binary-encounter-Bethe (BEB) theory on G0W0 levels//ωB97X-D3(BJ) predicts that gaseous FeBr (name: iron monobromide) (remark: not checked against measurements; a ground state's spin is unsure) has a peak total electron-impact ionisation cross-section of 8.47 Å² and an electron energy at which the ionization cross section peaks of 62 eV.
binary-encounter-Bethe (BEB) theory on Hartree-Fock orbitals with an ωB97M-V threshold predicts that gaseous [ZnBr2]2 (name: zinc dibromide dimer) (remark: this method missed its lab check) has a peak total electron-impact ionisation cross-section of 19.4 Å².
binary-encounter-Bethe (BEB) theory on G0W0 levels//ωB97X-D3(BJ) gives gaseous In(OiPr)2 (name: diisopropoxoindium) (remark: this method missed its lab check) a peak total electron-impact ionisation cross-section of 25.9 Å².
binary-encounter-Bethe (BEB) theory on Hartree-Fock orbitals with an ωB97M-V threshold predicts that gaseous BH(OiPr) (name: hydrido(isopropoxo)boron) (remark: this method missed its lab check) has a peak total electron-impact ionisation cross-section of 11.3 Å².
binary-encounter-Bethe (BEB) theory on G0W0 levels//ωB97X-D3(BJ) gives gaseous GaF2 (name: gallium difluoride) (remark: this method missed its lab check) a peak total electron-impact ionisation cross-section of 5.44 Å².
binary-encounter-Bethe (BEB) theory on Hartree-Fock orbitals with an ωB97M-V threshold predicts that gaseous GeFBr2 (name: dibromofluorogermyl radical) (remark: this method missed its lab check) has a peak total electron-impact ionisation cross-section of 11.1 Å².
binary-encounter-Bethe (BEB) theory on G0W0 levels//ωB97X-D3(BJ) gives gaseous SiH(NHtBu) (name: (tert-butylamido)hydridosilicon) (remark: this method missed its lab check) a peak total electron-impact ionisation cross-section of 18.2 Å².
binary-encounter-Bethe (BEB) theory on G0W0 levels//ωB97X-D3(BJ) predicts that gaseous HfCl4 (name: hafnium tetrachloride) (remark: not checked against measurements) has a peak total electron-impact ionisation cross-section of 17.0 Å² and an electron energy at which the ionization cross section peaks of 70 eV.